Calculated properties

Calculations on cubic TiPdZn2 (F-43m) with vdW-DF yield a density of states N(E) averaged over approximately EF ± 0.2 eV of 0.558 states/eV per atom and an average Fermi velocity of 3.149 10⁵ m/s. With r²SCAN, we obtain for tetragonal ordered HgS0.75Se0.25 (I4/mmm) a density of states N(E) averaged over approximately EF ± 0.2 eV of 0.441 states/eV per atom. With LDA, we obtain for cubic ZnCu3 (Fm-3m) a density of states N(E) averaged over approximately EF ± 0.2 eV of 0.291 states/eV per atom and an average Fermi velocity of 11.68 10⁵ m/s. Calculations on tetragonal HfTiAg (P4/nmm) with vdW-DF-cx yield a density of states N(E) averaged over approximately EF ± 0.2 eV of 0.505 states/eV per atom. Calculations on YRh2NiB (P4/mmm) with HISS yield a density of states N(E) averaged over approximately EF ± 0.2 eV of 0.052 states/eV per atom, a Voigt–Reuss–Hill shear modulus of 91.06 GPa, a Hill Young's modulus EH of 236.6 GPa, a C11 of 365.5 GPa, a C12 of 134.0 GPa and a C13 of 111.5 GPa. With r²SCAN+rVV10, we obtain for tetragonal Hf2Mo (I4/mmm) a density of states N(E) averaged over approximately EF ± 0.2 eV of 1.257 states/eV per atom and an average Fermi velocity of 3.635 10⁵ m/s. Calculations on hexagonal Cd4Pd2GaAl (P-6m2) with GGA-PBEsol yield a density of states N(E) averaged over approximately EF ± 0.2 eV of 0.222 states/eV per atom, a Voigt–Reuss–Hill shear modulus of 47.68 GPa, a Hill Young's modulus EH of 124.1 GPa, a C11 of 174.2 GPa, a C12 of 87.30 GPa and a C13 of 62.61 GPa. With r²SCAN, we obtain for tetragonal ScPt2Zn (I4/mmm) a density of states N(E) averaged over approximately EF ± 0.2 eV of 0.273 states/eV per atom and an average Fermi velocity of 7.879 10⁵ m/s. Calculations on orthorhombic Zr2NbCo2 (Immm) with GGA-PBEsol yield a density of states N(E) averaged over approximately EF ± 0.2 eV of 0.913 states/eV per atom, a Voigt–Reuss–Hill shear modulus of 44.58 GPa, a Hill Young's modulus EH of 122.8 GPa, a ν_VRH of 0.377, a polycrystalline longitudinal elastic wave velocity vl of 5.329 km/s and a shear sound speed (polycrystalline) of 2.369 km/s. With TASK, we obtain for tetragonal TaCo2B2 (I4/mmm) (-2.25% biaxial strain in the (110) plane) a density of states N(E) averaged over approximately EF ± 0.2 eV of 0.431 states/eV per atom. Calculations on trigonal Hf2ZrSe4Te2 (P3m1) with r²SCAN+rVV10 yield a density of states N(E) averaged over approximately EF ± 0.2 eV of 0.144 states/eV per atom. With WC, we obtain for tetragonal TaSiP (P4/nmm) a density of states N(E) averaged over approximately EF ± 0.2 eV of 0.233 states/eV per atom.